{"formula": "the gas-phase silylation Co(CH2CHCH2)(CO)3 + Si2Cl6 → Co(SiCl3)(CO)3 + SiCl3CH2CHCH2", "xc": "PW6B95-D3(BJ)//ωB97X-D3(BJ)", "remark": "not checked against measurements; an atom bridges the metal and another atom in the product", "ΔrH(298 K) [kJ/mol]": -4.5}
{"formula": "short-circuited TiN(111)/Al0.67Sc0.33N(0001)/TiN(111) capacitor with a wurtzite film and Ti-terminated electrodes", "case": "8 cation planes thick, ordered alloy with zigzag chains of the rarer cation, rock-salt TiN strained to fit the film, abrupt single-domain model, with Ru in place of the metal of the electrode's first plane at its top interface, at the top electrode", "xc": "PBEsol with a finer k-mesh on r2SCAN+rVV10 geometries", "remark": "the same calculation in r2SCAN+rVV10 missed its lab check; the electrode is strained by up to 5.6%; an electrode reconstructed; includes any change in the interface's bonding", "change in electron Schottky barrier height on polarization reversal (P away from minus toward the electrode) [eV]": -0.07}
{"formula": "Al4Sb3As", "sg": "P-43m", "case": "Pb_Al, ordered phase of the alloy", "xc": "HSE06 hybrid DFT", "remark": "this method missed its lab check on levels", "emission bandwidth at 300 K for hole capture by a center of charge 0 [eV]": 0.22}
{"formula": "amorphous ternary oxide containing indium and zinc in a mole ratio of 5 to 1", "case": "O atom (bonded to 3 In; 3.70 Å from the defect) at an O vacancy (charge +2; the missing O was bonded to 3 In; nearest metals In at 2.1 Å, In at 2.1 Å, In at 2.7 Å, Zn at 3.0 Å and In at 3.8 Å)", "xc": "LAK on r2SCAN geometries", "remark": "such values missed their lab check; a learned potential made the glass", "C_Q (e²qQ/h) of ¹⁷O [MHz]": 4.13}
{"formula": "wurtzite AlN", "sg": "P6_3mc", "case": "N_i, total spin moment of 0 μB in the +3 charge state and 1 μB in the +2 charge state", "xc": "HSE06 hybrid DFT", "remark": "the carrier changes its orbital on the way; such barriers missed their lab check, and real ones can be far lower", "Marcus activation energy for hole capture by the defect in charge state +2 [eV]": 0.28}
{"formula": "HfO2", "sg": "Pca21", "case": "Si on Hf's site next to Ti on Hf's site, charge +1, spin 1/2, about C1 symmetry, nucleus: O with 1 Si at 1.83 Å and 2 Hf at 2.47 to 2.58 Å, with the most spin", "xc": "HSE06 hybrid DFT", "remark": "a lower, rearranged state exists; the electron may be partly the host's own", "smallest-magnitude principal value of the ¹⁷O hyperfine tensor [MHz]": 63.6, "¹⁷O principal hyperfine coupling constant (middle by magnitude) [MHz]": 64.1, "largest-magnitude principal value of the ¹⁷O hyperfine tensor [MHz]": -283, "core spin-polarisation contribution to A_iso(¹⁷O) [MHz]": 99.2}
{"formula": "CdTe", "sg": "F-43m", "case": "Na_Cd at the Te core of the 30° Shockley partial dislocation, b = 1/6⟨112⟩, ξ ∥ ⟨110⟩, slip plane (111), lowest-energy core configuration found, one defect every 18.5 Å along the line", "xc": "dielectric-dependent r2SCAN hybrid on r2SCAN geometries", "remark": "the same calculation in r2SCAN missed its lab check in Si; the core shifts or is rebuilt, so it depends on the defects' spacing; includes the potential of a charged line, which depends on the cell", "defect–dislocation binding energy (>0 attractive), Fermi level 57% up the band gap, core charge +1, bulk charge -1 [eV]": 0.37}
{"formula": "inward migration of F at the PtSi(011) surface with Si termination", "case": "axes b < a < c, the most weakly bound atom of an adsorbed layer of 10.1 F atoms/nm² (8 per cell), with the others left on the surface, from its most stable site on the surface to that up to 2.37 Å deep", "xc": "BEEF-vdW on rescaled rev-vdW-DF2 geometries", "remark": "not checked against measurements; the layer reconstructs the surface, and other reconstructions may be lower; metastable, as a structure with a displaced host atom lies lower; the saddle leads to a state with a displaced host atom; the saddle leads to a state with another adatom moved", "overall energy barrier without zero-point correction [eV]": 3.04}
{"formula": "protolytic elimination of HF from WOF4 + HBr to form WOBrF3 in the gas phase", "xc": "ωB97M-V//ωB97X-D3(BJ)", "remark": "this method missed its lab check on activation energies", "ΔH‡(298 K) relative to separated reactants on the singlet surface [kJ/mol]": 45.8}
{"formula": "a Ge dangling bond (backed by three Ge) near the interface of SiO2 on Ge(001)", "case": "1.0 Å into the Ge from interface 2", "xc": "HSE06 hybrid DFT", "remark": "one site in one model; shallow levels aren't counted", "thermodynamically stable charge state across the entire band gap of Ge [e]": -1}
{"formula": "reaction OH* → H* + O* on Si-terminated IrSi(011) (axes b < a < c) precovered with 15.3 Si per nm²", "case": "surface cell area 1.57 nm²", "xc": "optB88-vdW//rev-vdW-DF2", "remark": "the same calculation in rev-vdW-DF2 missed its lab check on clean surfaces' barriers; the barrier may be too high, as the path starts above the reactants' lowest state; the surface itself rearranges; the layer is metastable", "activation barrier relative to the adsorbed reactant [eV]": 0.77, "coverage-induced shift of the transition-state energy from its clean-surface value, both relative to the gas phase [eV]": -0.86}
{"formula": "HfO2/SiO2 on (001) Si0.75Ge0.25 coherently strained to silicon", "case": "Si atom (bonded to 3 Si at 2.30 to 2.33 Å; 2.6 Å from the defect's centre; 4.6 Å into the Si0.75Ge0.25 from the Si0.75Ge0.25/SiO2 interface at the channel's upper face) at C on Si's site with added H (charge -1; 3.0 Å into the Si0.75Ge0.25 from the Si0.75Ge0.25/SiO2 interface at the channel's upper face) in a stack", "xc": "PBEsol ΔSCF on HSE06 geometries", "remark": "atoms' shifts narrowly missed their lab check; one small model of the interface; the alloy is an ordered stand-in; the frozen core made Si's shifts 12% too large in test molecules", "Si 2p core-level shift relative to the mean binding energy inside defect-free Si0.75Ge0.25 [eV]": -1.16, "Si 2p core-level shift in the initial-state approximation, relative to the average for atoms inside the Si0.75Ge0.25 in the absence of the defect [eV]": -1.25, "Si 2p CLS, final-state term (zero at the mean line inside defect-free Si0.75Ge0.25) [eV]": 0.09}
{"formula": "amorphous In-Ga-Zn-O (In:Ga:Zn = 10:1:1)", "case": "In atom (bonded to 6 O; 3.50 Å from the defect) at an O vacancy (charge 0; the missing O was bonded to 2 Ga and 1 Zn; nearest metals Ga at 1.5 Å, Ga at 1.7 Å, Zn at 2.1 Å, Ga at 3.2 Å and In at 3.5 Å)", "xc": "r2SCAN meta-GGA", "remark": "such values missed their lab check, which had only other elements; a learned potential made the glass; it may ionize in a larger cell", "quadrupole coupling constant C_Q of ¹¹⁵In [MHz]": -233, "electric field gradient asymmetry parameter": 0.24}
{"formula": "clean (-111)-oriented monoclinic ZrO2 surface", "case": "C atom (in C3H5O2; bonded to 3 H and C) of reacted EtCOOH (split into C3H5O2 (on Zr) and H (on O)), adsorbed at an areal density of 0.75/nm²", "xc": "HSE06 ΔSCF on r2SCAN+rVV10 geometries", "remark": "its lab check passed, but had no case like this; other products may be lower", "C 1s core-level binding energy (CLBE, from the surface's pre-adsorption vacuum level, aligned to one measured peak) [eV]": 290.11}
{"formula": "SiH2I2 adsorbed on the Si-terminated TaSi2(10-12) surface pre-covered by 7.9 Br nm⁻²", "case": "surface cell area 1.53 nm²", "xc": "RPBE//rev-vdW-DF2", "remark": "the same calculation in rev-vdW-DF2 missed its lab check on clean surfaces; the surface itself rearranges; an adsorbed state may be short-lived; it may split as it lands; the layer has a lower arrangement that the search missed; may include a further rebuilding of the surface", "ΔE_ads (negative for stable adsorption) [eV]": 0.23}
{"formula": "CN adsorbed on Al/Co-terminated CoAl(110) precovered with 4.4 N per nm²", "case": "0.91 nm² cell", "xc": "r2SCAN+rVV10//rev-vdW-DF2", "remark": "the same calculation in rev-vdW-DF2 missed its lab check on clean surfaces; the slab's lower magnetic state isn't used", "ΔEf (vs. CH4(g), NH3(g), H2(g)) [eV]": 1.99, "change in adsorption energy relative to the clean surface (positive = weaker binding) [eV]": 0.25}
{"formula": "a 6-atom Au cluster on bare CoSi2(111), ending in a Si-Co-Si trilayer", "case": "unreacted with the surface", "xc": "RPBE", "remark": "the same calculation in r2SCAN+rVV10 missed its lab check; the heaped form may be barely stable, or a saddle", "relative energy of the upright or heaped isomer with respect to the flat-lying isomer [eV]": 0.07}
{"formula": "In(NH2)2(NH3)–NHIn(NH2)2(NH3) + H3O⁺(aq) (In–N acid hydrolysis, InN cluster model)", "case": "explicit solvation by 3 extra waters, 1 molar etchant, hydrolytic mechanism", "xc": "B3LYP-D4/C-PCM", "remark": "this method missed its lab check; the metal has fewer neighbors than in many solids, so may react far more easily than its film; the metal may hold too few waters; ωB97M-V's barriers on metals are below measured ones; forms with a further bridge, which can be much lower, were left out", "free energy rise between the two structures that determine the ωB97M-V barrier (25 °C) [kJ/mol]": 76.2}
{"formula": "a shorted capacitor of wurtzite AlN (0001) between Pt(111) electrodes", "case": "8 cation planes thick, fcc Pt strained to fit the film, abrupt single-domain model, with 2/3 N added for each outermost cation at its top interface, polarized away from the top interface", "xc": "PBEsol on r2SCAN+rVV10 geometries", "remark": "the same calculation in HSE06 missed its lab check; an electrode reconstructed", "n-type Schottky barrier with polarisation pointing away from the interface [eV]": 3.28, "electron barrier height for polarization directed toward the interface [eV]": 2.98, "hole SBH at the interface on the tail side of the polarization vector [eV]": 0.93, "hole injection barrier at the electrode to which the polarization points [eV]": 1.23}
{"formula": "gaseous Ga(C5Me5)Me", "case": "name: methyl(pentamethylcyclopentadienyl)gallium", "xc": "G0W0@ωB97X-D3(BJ)//ωB97X-D3(BJ)", "remark": "not checked against measurements", "binding energy of occupied level 1 counted down from the HOMO, degenerate levels counted once [eV]": 6.0, "binding energy of occupied level 2 counted down from the HOMO, degenerate levels counted once [eV]": 7.6, "binding energy of occupied level 3 counted down from the HOMO, degenerate levels counted once [eV]": 7.9, "binding energy of occupied level 4 counted down from the HOMO, degenerate levels counted once [eV]": 8.1, "binding energy of occupied level 5 counted down from the HOMO, degenerate levels counted once [eV]": 10.0, "binding energy of occupied level 6 counted down from the HOMO, degenerate levels counted once [eV]": 10.8}
{"formula": "amorphous ternary oxide containing indium and zinc in a mole ratio of 1 to 3", "case": "Zn atom (bonded to 4 O at 1.96 to 2.04 Å) (the higher in coupling of 2 such), no defects, quench #6", "xc": "r2SCAN meta-GGA", "remark": "such values missed their lab check; a learned potential made the glass", "⁶⁷Zn NMR quadrupolar coupling parameter C_Q [MHz]": 11.5, "electric field gradient asymmetry parameter": 0.70}
{"formula": "amorphous In-Ga-Zn-O (In:Ga:Zn = 3:2:1)", "case": "O atom (neighbours Zn at 1.86 Å (which has 4 O), In at 2.07 Å (5 O), In at 2.09 Å (5 O); 1.98 Å from the defect) at an O vacancy (charge +2; the missing O was bonded to 2 In, 1 Ga and 1 Zn; nearest metals In at 2.5 Å, Zn at 2.5 Å, In at 2.6 Å, Ga at 3.1 Å and Ga at 3.1 Å), broadening of 1 eV, energy axis shifted so the ZnO peak matches experiment", "xc": "LAK with a full core hole on r2SCAN geometries", "remark": "such values missed their lab check; a learned potential made the glass", "leading-edge position of the O K-edge XAS at σ_abs = 0.25 Mb [eV]": 531.71, "normalized first moment of the O K-edge XAS spectrum over 528–548 eV [eV]": 538.24, "energy of the 1st of 3 peaks in the oxygen K-edge X-ray absorption spectrum [eV]": 533.9, "O K-edge photoabsorption peak location (no. 2 of 3) [eV]": 536.6, "E_peak (O K-edge absorption, peak 3 of 3) [eV]": 543.1}
{"formula": "amorphous SiO2 with 4.1 OH/nm²", "case": "band of the Si-O stretch of OH bonded to Si (mixed with the motion of the slab's own bonds; 4 modes per cell) at the reacting site before the step O-H* + SiMe3(NC4H8) → O-SiMe2(NC4H8)* + CH4, cell area 1.5 nm²", "xc": "rev-vdW-DF2", "remark": "such values missed their lab check in r2SCAN+rVV10; one small patch, and a learned potential made the glass", "intensity-weighted mean harmonic frequency [cm^-1]": 945}
{"formula": "4H-SiC", "sg": "P63mc", "case": "As on Si's site next to interstitial N, in its lowest form at each charge", "xc": "r2SCAN meta-GGA", "remark": "the pair may not be bound; not checked against measurements", "lowest principal value of the force dipole tensor at defect charge q = +2, Fermi level at the top of the valence band (positive when it dilates the crystal) [eV]": 8.9, "middle principal elastic dipole moment at charge +2, Fermi level at VBM (sign convention: positive expands the crystal) [eV]": 14.5, "P1 in the +2 charge state for EF = Ev (elastic dipole principal values ordered P1 ≥ P2 ≥ P3, positive for dilatation of the crystal) [eV]": 32.7}
{"formula": "a shorted capacitor of wurtzite Al0.67Sc0.33N (0001) between Pt(111) electrodes", "case": "8 cation planes thick, ordered alloy with zigzag chains of the rarer cation, fcc Pt strained to fit the film, single domain, with In in place of all the outermost cations at its top interface, polarized away from the top interface", "xc": "RPBE on r2SCAN+rVV10 geometries", "remark": "not checked against measurements; an interface reacted", "out-of-plane internal field E_int in the film (positive if parallel to the polarization) [MV/cm]": -2.4}
{"formula": "amorphous ternary oxide containing indium and gallium in a mole ratio of 2 to 1", "case": "O atom (bonded to 4 In; 3.86 Å from the defect) at an O vacancy (charge 0; the missing O was bonded to 2 In and 1 Ga; nearest metals In at 1.9 Å, In at 2.1 Å, Ga at 2.2 Å, In at 3.6 Å and In at 3.6 Å)", "xc": "r2SCAN meta-GGA", "remark": "such values missed their lab check; a learned potential made the glass; it may ionize in a larger cell; the sign means little, as η is near 1", "C_Q (e²qQ/h) of ¹⁷O [MHz]": -1.65, "electric field gradient asymmetry parameter": 0.96}
{"formula": "aqueous Mo-O scission with HF as the etching species (MoO2(OH)-OMoO2OH cluster for MoO3)", "case": "with 2 extra explicit water molecules and 1 M etchant, route where the new group first attaches to the metal", "xc": "r2SCAN-D4/SMD//B3LYP-D4", "remark": "this method missed its lab check; includes the metal's uptake of water; the metal may hold too few waters; forms with a further bridge, which can be much lower, were left out", "Gibbs energy change ΔG for forming the prereaction complex from the separated reactants at 25 °C [kJ/mol]": 5.5, "ΔG‡(TS1) vs. separated reactants (Mo–F formation + H transfer, 25 °C) [kJ/mol]": 15.9, "Gibbs energy with respect to the infinitely separated reactants of the intermediate with the bond intact and a new group other than water coordinated to the metal at 25 °C [kJ/mol]": -28.7, "Gibbs energy of the Mo–O cleavage/H-transfer transition state TS2 at 25 °C relative to the reactants at infinite separation [kJ/mol]": 12.1, "relative Gibbs energy of the post-reaction complex (25 °C, separated reactants as zero) [kJ/mol]": -2.9}
{"formula": "gaseous CrOCl2", "case": "name: dichlorooxochromium", "xc": "binary-encounter-Bethe (BEB) theory on Hartree-Fock orbitals with an ωB97M-V threshold", "remark": "not checked against measurements; its ionization threshold is unsure", "kiz (Maxwellian, Te = 2 eV) [m³/s]": 1.3e-16}
{"formula": "Al", "sg": "Fm-3m", "case": "pair of substitutional Mn and Ti atoms on the Al sublattice, 108-site cell, d_pair = 3.92 Å, site-to-site distance 3.99 Å, 4 host neighbors in common", "xc": "r2SCAN meta-GGA", "remark": "this method missed its lab check on indium's pairs in Cu and Ag; may not be converged with the k-mesh", "Eb (positive if bound) [eV]": 0.039}
{"formula": "PtAl2", "sg": "Fm-3m", "case": "K diffusing by the vacancy mechanism, substituting for Al, as a complex with a vacant Al site", "xc": "RPBE on r2SCAN geometries", "remark": "not checked against measurements; the host rearranges differently round the pair and the lone vacancy", "solute–vacancy binding enthalpy at 0 K (positive when the pair is bound) [eV]": 1.43}
{"formula": "(001)-oriented polar orthorhombic Hf0.5Zr0.5O2 (space group Pca2_1) between short-circuited titanium-terminated TiN(111) electrodes", "case": "8 cation planes thick, ordered alloy, rock-salt TiN strained to fit the film, abrupt single-domain model, polarization counted from cubic fluorite, with 1/2 O removed and 1/2 N added for each outermost cation at its top interface, polarized toward the top interface", "xc": "LDA on r2SCAN+rVV10 geometries", "remark": "not checked against measurements; the film became distorted at an interface; the reference film became distorted at an interface; includes any change in the interface's reconstruction", "energy change from the stoichiometric interface (relative to O2 and N2 at 0 K, uncorrected) [eV per O replaced]": 1.87}
{"formula": "amorphous In-Ga-Zn oxide (In:Ga:Zn = 1:1:2)", "case": "10 non-hydroxyl O atoms (those within 4 Å of the defect) at interstitial H (charge +1; as a hydroxyl; nearest metals Ga at 2.5 Å, In at 2.7 Å, Zn at 2.7 Å, Zn at 2.7 Å and Zn at 2.9 Å)", "xc": "r2SCAN meta-GGA", "remark": "not checked against measurements; a learned potential made the glass; without the cell's charged background, about 0.2 eV higher per unit of positive charge", "average initial-state O 1s BE shift vs. the same atoms in the defect-free cell [eV]": 0.26}